Simulation summary

NaMo$_{3}$O$_{8}$ [C2/m, no. 12] by r2SCAN+U => spacing between the uppermost valence band and the next one of like spin 0.12 eV
Mg4In3Ga2 [C2/m] by r2SCAN meta-GGA => modulus of rigidity 18.2 GPa, elastic modulus 48.8 GPa, Poisson ratio 0.34, ρ$_{calc}$ 4.90 g/cc, bulk modulus B 49.0 GPa, universal anisotropy factor A$_{U}$ 1.6
TaIrPd2 [Amm2] by r2SCAN meta-GGA => distance between the nearest tantalum and iridium atoms 2.74 Å, distance between the nearest tantalum and palladium atoms 2.74 Å, distance between the nearest iridium and palladium atoms 2.75 Å, shortest Pd–Pd bond length 2.75 Å
ScRh4Ge6 [I-42m] by r2SCAN meta-GGA => reflectance at 450 nm 49 %, reflectance at 550 nm 49 %, reflectance at 633 nm 47 %, reflectance at 650 nm 47 %